1. ZrAgGe [#139], +1% uniaxial strain along [110], other dimensions held: PBE density of states within about 0.2 eV of the Fermi energy 0.288 states/eV per atom
2. Pt3Zn3Ge2 [#6], -0.8% biaxial strain in the (001) plane: PBE density of states within about 0.2 eV of the Fermi energy 0.312 states/eV per atom
3. CaMn2PAs [#107]: PBEsol density of states within about 0.2 eV of the Fermi energy 0.607 states/eV per atom, near-E_F spin polarization -28.81 %, largest atomic spin magnetic moment 1.559 Bohr magnetons
4. BiSe [#216]: r²SCAN+D3(BJ) density of states within about 0.2 eV of the Fermi energy 0.706 states/eV per atom, ⟨v_F⟩ 6.485 10⁵ m/s
5. MgCo4O5 [#160]: PBE (remark: doubtful) density of states within about 0.2 eV of the Fermi energy 0.749 states/eV per atom, near-E_F spin polarization -50.92 %
6. CrNbCSi [R3m]: AM05 density of states within about 0.2 eV of the Fermi energy 0.931 states/eV per atom, ⟨v_F⟩ 2.591 10⁵ m/s, near-E_F spin polarization -10.62 %, largest atomic spin magnetic moment 0.341 Bohr magnetons
7. SnSi2CGe2 [#8], -1.2% biaxial strain in the (001) plane: r2SCAN (remark: doubtful) density of states within about 0.2 eV of the Fermi energy 0.142 states/eV per atom
8. ZrPtSe4 [P2/m], at 1 GPa: GFN1-xTB (tight binding) (remark: doubtful: it relaxed to a cell whose proportions differ from the given one's by over 8%) density of states within about 0.2 eV of the Fermi energy 0.166 states/eV per atom